Calculated properties

Formula; Space group; Method; Calculated band gap [eV]
Mg14CuBS16; I-42m; r2SCANh; 2.82